DFT results

crystal, space group, case, theory, remark, result
monoclinic H4Si, C2/c, at 4 GPa, r2SCAN+D3(BJ), doubtful: two programs disagree under rev-vdW-DF2, cell volume per atom 8.9 Å³ per atom
monoclinic Mg2P4Sr3, C2/m, -, DFT-r2SCAN, -, cell volume per atom 24.5 Å³ per atom
CoNiPd2, P-6m2, -, DFT (LDA), doubtful: it includes the strain energy of another functional's geometry, formation enthalpy 0.13 eV per atom
orthorhombic ordered Zr0.5Ti0.5FeIrGa, I222, -, DFT-r2SCAN, -, ΔE relative to the P-4m2 ordered structure (100% unlike pairs) 92.35 meV atom⁻¹